Within HSEsol, hexagonal ZrNbAl (space group P63/mmc) is found to have an incompressibility of 145 GPa.
CaAlSiN3 (space group P21) was studied in PET-MAD-S 1.6 (machine-learned potential), where its incompressibility equals 172 GPa.
Within HSE06, tetragonal Ga4AlN4As (space group I-4m2) is found to have an incompressibility of 159 GPa.
Within PBEsol, rhombohedral LaFe2Si (space group R-3m) is found to have an incompressibility of 112 GPa.
orthorhombic LaIrNi (space group Imma) was studied in PBEsol, where its incompressibility equals 156 GPa.
tetragonal aluminum thiophosphate (space group I-4) was studied in PBEsol, where its incompressibility equals 24 GPa.
Within PET-OMAD-S (machine-learned potential), CsK2InCl6 (space group R-3) is found to have an incompressibility of 15 GPa.
LiSnNO (space group R3m) was studied in PBEsol, where its incompressibility equals 85 GPa.
Within PET-OMat-S (machine-learned potential), cubic Pt6AgSb (space group Fm-3m) is found to have an incompressibility of 190 GPa.
rhombohedral LaTaC2 (space group R-3m) was studied in PET-OMat-S (machine-learned potential), where its incompressibility equals 177 GPa.
Within PET-OMAD-S (machine-learned potential), orthorhombic Zr3VC4 (space group Cmmm) is found to have an incompressibility of 234 GPa.
Within SevenNet-0 (machine-learned potential), trigonal ZrNb3C2N2 (space group P3m1) is found to have an incompressibility of 243 GPa.
Within BEEF-vdW, rhombohedral Ti3Cr2 (space group R-3m) is found to have an incompressibility of 150 GPa.
orthorhombic In2Ga2P3Sb (space group Amm2) was studied in PET-MAD-S 1.6 (machine-learned potential), where its incompressibility equals 62 GPa.
MgSrF2 (space group R-3m) was studied in LDA, where its incompressibility equals 53 GPa.
Within r2SCAN, monoclinic ScCuSe2 (space group C2/m) is found to have an incompressibility of 62 GPa.